compound & space group & case & method & B$_{0}$ [GPa] \\
\hline
In$_{4}$AlP$_{2}$Sb$_{3}$ & #44 & - & DFT (PBEsol) & 53 \\
Sc4SnSe3 & Cmmm & on the lattice of Sc4GeSe3 & HSE06 hybrid DFT & 98 \\
AgIn$_{3}$Sb$_{2}$Te$_{2}$ & #115 & - & PET-MAD-S 1.6 (machine-learned potential) & 42 \\
FeRh$_{2}$Ga$_{3}$ & #123 & - & r2SCAN meta-GGA & 212 \\